Task: estimate the HSE06@PBE result for Au3Rb3Sb2 (R-3m, No. 166) (uniaxial strain ∥ [0001]: -0.75%).
Answer: computed VBM–CBM gap 1.65 eV

Q: What does GGA-PBEsol give for SnSi3Ge4 (Pmm2, No. 25)?
A: The computed VBM–CBM gap is 0.21 eV.

Task: estimate the rSCAN result for ZrAl2PbO6 (I-42m, No. 121).
Answer: computed VBM–CBM gap 2.21 eV

Task: estimate the r²SCAN result for TiHfSe2Te2 (P3m1, No. 156) (under biaxial strain of -1.5% in the (0001) plane, other dimensions fixed).
Answer: computed VBM–CBM gap 0.00 eV

Q: What does PBE+D3 give for ZnCdS2 (P-4m2, No. 115) ((001)-plane biaxial strain: +1.5%)?
A: The computed VBM–CBM gap is 1.52 eV.

Q: What does r²SCAN give for Ga3LaTe4 (I422, No. 97)?
A: The computed VBM–CBM gap is 0.00 eV.

Q: What does GGA-PBE give for Hf3Zr2O10 (R-3m) (at 8 GPa)?
A: The computed VBM–CBM gap is 3.55 eV.

Q: What does LAK give for PbLiSi (P6_3/mmc, No. 194)?
A: The computed VBM–CBM gap is 0.00 eV.

When unstrained AlSb (zincblende, F-43m) is measured, the band gap is 1.58 eV (300 K).
Q: What does AM05 give for wurtzite AlSb (P6_3mc, No. 186) (+2.25% shear deformation between [11-20] and [0001])?
A: The computed VBM–CBM gap is 0.95 eV.

As measured, SrO (NaCl type, Fm-3m) at ambient pressure has a band gap of 6.0 eV (approximate).
Task: estimate the HSE06@PBE result for rock-salt SrO (Fm-3m) (at 6 GPa).
Answer: computed VBM–CBM gap 5.01 eV

Q: What does GGA-PBE give for Co6NbTa (P-6m2, No. 187) (under biaxial strain of +2.4% in the (0001) plane, other dimensions fixed)?
A: The computed VBM–CBM gap is 0.00 eV.

Task: estimate the GGA-PBE result for TiHfSrPbO6 (F-43m, No. 216) (lattice fixed to that of PbSrHfZrO6).
Answer: computed VBM–CBM gap 2.31 eV